α-cristobalite SiO2(101) with 4.9 single silanols per nm², reaction O-Zr(NEtMe)3* + H2S → O-Zr(NEtMe)2(SH)* + HNEtMe (co-reactant's ligand exchange; following O-H* + Zr(NEtMe)4 → O-Zr(NEtMe)3* + HNEtMe; the grafted Zr is bonded to one O and one OH of the surface), 1.63 nm² cell by transition-state theory on RPBE//r²SCAN+rVV10 (remark: r2SCAN+rVV10 missed its lab check on barriers) => log10 of the reaction rate per free site (s⁻¹) from the gas phase at 1 Torr and 400 °C 1.3, log10 k (s⁻¹) from an intermediate, T = 100 °C 1.4, log10 k (s⁻¹) from an intermediate, T = 200 °C 3.3, log10 k (s⁻¹) from an intermediate, T = 300 °C 4.5, log10 k (s⁻¹) from an intermediate, T = 400 °C 5.4